Calculated properties

- NaReF$_{6}$ in Fm-3m: GGA-PBEsol elastic modulus C$_{44}$ 3.56 GPa, maximum atom-resolved spin moment 1.078 Bohr magnetons, Hill-averaged Poisson ratio 0.328, aggregate compressional wave velocity V$_{P}$ 2.989 km s⁻¹, v$_{t}$ (polycrystal) 1.513 km s⁻¹, Θ$_{D}$ (elastic) 191.4 K
- IrCoCuAl, film, in (110) orientation,, about 8 Å thick, with Ga for the outermost Al: HSE average DOS within approximately ±0.2 eV of the Fermi level 0.360 states/eV per atom, near-E$_{F}$ spin polarization -1.83 %, maximum atom-resolved spin moment 2.061 Bohr magnetons
- Sc4Rh2PdZn in R-3m, Ti substituting for Sc (next to 1 Pd, 4 Rh and 3 Zn), 1 in 16: GGA-PBEsol average DOS within approximately ±0.4 eV of the Fermi level 0.647 states/eV per atom
- TiV$_{2}$Mo in Fm-3m: r²SCAN lattice constant a 6.160 Å, ρ 6.983 g/cm³, average nearest-neighbor distance ⟨d$_{NN}$⟩ 2.667 Å, shortest nearest-neighbor distance 2.667 Å
- ordered Cd$_{0.8}$Zn$_{0.2}$S$_{0.8}$Se$_{0.2}$ in Imm2, (100) facet, 8.1 Å film: HSE calculated band gap E$_{g}$ 2.46 eV
- ordered Mg$_{0.25}$Cd$_{0.75}$S$_{0.25}$Se$_{0.75}$ in Cm, (010) facet, 8.5 Å film: HSEsol calculated E$_{g}$ (direct) 2.713 eV
- MoCo$_{3}$ in Pmmn, (100) facet, 6.0 Å film: r2SCAN+rVV10 (remark: doubtful) magnetization M 0.68 μB/atom
- BaFeS2O8 in P-3, neutral Cu interstitial, 36-atom cell: GGA-PBEsol calculated maximum gap around the Fermi energy 1.611 eV, calculated HOMO-LUMO gap 0.000 eV
- MnNi$_{2}$ in I4$_{1}$/amd, (001) facet, 21.5 Å film: HSEsol (remark: doubtful: it includes the strain energy of another functional's geometry) γ$_{surf}$ 1.63 J/m²
- cobalt pyrovanadate in C2/m, (110) facet, 9.8 Å film: r2SCAN+rVV10 (remark: doubtful: it includes the strain energy of another functional's geometry) γ$_{surf}$ 0.69 J/m²
- Pd$_{7}$CuAs$_{2}$ in I4/mmm, (100) facet, 5.9 Å film: HSEsol average DOS within approximately ±0.2 eV of the Fermi level 0.271 states/eV per atom
- ordered LiTa$_{1.75}$Nb$_{1.25}$O$_{8}$ in P1: vdW-DF-cx mixing energy relative to LiNb$_{3}$O$_{8}$ and LiTa$_{3}$O$_{8}$ in the P21/c structure -0.627 meV atom⁻¹
- Ti$_{2}$GaC MAX phase, point defect F$_\text{C}$, 1 in 8: GGA-PBEsol (remark: doubtful) substitutional energy -1.15 eV
- Zr$_{4}$V$_{2}$C$_{3}$N$_{3}$ in P3m1, neutral point defect Vac$_\text{N}$ (next to 6 V), 36-atom cell, from the pure elements: PET-OMat-S (machine-learned potential) E$_{form}$ 0.81 eV
- CeNi$_{4}$B in P6/mmm, neutral point defect V$_\text{B}$, 36-atom cell: r²SCAN average DOS within approximately ±0.4 eV of the Fermi level 1.193 states/eV per atom
- Rb5AuO2Te in P4/mmm: HSE E$_{f}$ -1.03 eV/atom
- TiPt$_{5}$P in P4/mmm, neutral point defect V$_\text{Ti}$, 28-atom cell: r2SCAN+D3(BJ)-ATM (remark: doubtful) average DOS within approximately ±0.4 eV of the Fermi level 0.311 states/eV per atom
- beta-strontium orthosilicate, point defect S$_\text{O}$ (site 3 of 4), 1 in 16: r²SCAN lattice constant a 5.651 Å, b-axis length 7.383 Å, lattice parameter c 11.29 Å, average distance from the dopant site to its nearest neighbor 2.056 Å, change in average atomic volume 5.293 %
- BaFeRhAs$_{2}$ in I-4m2, (100) facet, 6.0 Å film: HSE12 calculated band gap E$_{g}$ 0.00 eV
- Hf$_{2}$S$_{3}$ in R-3, (11-20) facet, 6.1 Å film: HSE (remark: doubtful: it includes the strain energy of another functional's geometry) γ$_{surf}$ 0.87 J/m²
- L12 CrCo$_{3}$: r²SCAN cell volume per atom 10.9 Å^3/atom
- SrPtAuIn in R3m, neutral Sr vacancy, 32-atom cell: r²SCAN mean outward NN displacement Δr around the defect -0.033 Å, maximum displacement of a host atom from its unrelaxed position 0.257 Å
- AlBP$_{2}$ in Pmn2$_{1}$, (100) facet, 8.6 Å film: HISS calculated band gap E$_{g}$ 2.48 eV
- Co$_{3}$RhAs$_{4}$P$_{4}$ in P1: r²SCAN cell volume per atom 14.7 Å^3/atom
- Au$_{5}$Cu$_{3}$ in P4/mmm: GGA-PBEsol E$_{f}$ -0.05 eV/atom
- PdTa$_{2}$Te$_{6}$ in C2/m, 2D form, 1 layer: HSE (remark: doubtful: it includes the strain energy of another functional's geometry) E$_{f}$ -0.47 eV/atom
- tetratantalum hafnium pentacarbide in I4/m: GGA-PBEsol cell volume per atom 11.2 Å^3/atom
- ZrSHBr in R3m, 2D form, 2 layers: r2SCAN+D3(BJ)-ATM energy of cleavage 0.40 J/m²
- Co$_{5}$Pt$_{2}$Ni in R3m, point defect Cu$_\text{Co}$ (site 3 of 5), 5% Cu: r²SCAN (remark: doubtful: the k-mesh, or the interpolation on it, may be too coarse) lattice constant a 2.610 Å, lattice parameter c 49.97 Å
- Cu2CdSiSe4 in Pmn21, Hg substituting for Cd, 1 in 4: LDA (remark: doubtful: it includes the strain energy of another functional's geometry) substitutional energy 0.67 eV
- IrZn$_{8}$ in I4/mmm, (100) facet, 4.1 Å film: HSE work function φ 3.90 eV
- MgCrFe$_{2}$B$_{4}$ in Pmmm, point defect C$_\text{B}$ (3-fold site), 1 in 16: HSE average DOS within approximately ±0.4 eV of the Fermi level 0.193 states/eV per atom, near-E$_{F}$ spin polarization -16.48 %, total magnetization of the cell 27.02 Bohr magnetons, maximum atom-resolved spin moment 2.570 Bohr magnetons